First-principles data

gaseous Fe(CO)3(thf)⁺, quartet, cation of: tricarbonyl(tetrahydrofuran)iron; B2GP-PLYP-D3(BJ)//ωB97X-D3(BJ) (remark: a ground state's spin is unsure); E<sub>elec</sub>(S = 1/2) − E<sub>elec</sub>(S = 3/2) -0.03 eV
gaseous MoCl4(NCMe)⁻, quartet, anion of: (acetonitrile)tetrachloromolybdenum; B2GP-PLYP-D3(BJ)//ωB97X-D3(BJ); E<sub>elec</sub>(S = 1/2) − E<sub>elec</sub>(S = 3/2) 0.17 eV